Calculated properties

At the r²SCAN+rVV10//rev-vdW-DF2 level, the reaction Ti(CH3CH(CH3)O)4* → Ti(CH3CH(CH3)O)3(CH3C(CH3)O)* + H* on Si-terminated C54-TiSi2(111) precovered with 7.7 Cl per nm² (slab cell with a surface area of 1.82 nm²) (remark: the same calculation in rev-vdW-DF2 missed its lab check on clean surfaces' barriers; the surface itself rearranges; an adsorbed state may be short-lived; the layer rearranges into a higher form than its reference, and a lower one may exist; may include a further rebuilding of the surface) shows an E_TS − E_IS, with the adsorbed reactant as initial state of 1.43 eV.

At the PBEsol on HSE06 geometries level, Nb on Hf's site in monoclinic HfO2 [P21/c] (charge 0, spin 1/2, about C1 symmetry, nucleus: O with 1 Nb at 2.16 Å and 3 Hf at 2.16 to 2.26 Å, 2.16 Å from the atom with the most spin) shows an isotropic hyperfine parameter a for ¹⁷O of 2.22 MHz, an anisotropic ¹⁷O hyperfine coupling constant b (A∥ = a + 2b) of -3.76 MHz, a ¹⁷O quadrupolar coupling constant C_Q of -1.04 MHz and an atomic spin population (Voronoi partitioning) of 0.036 electrons.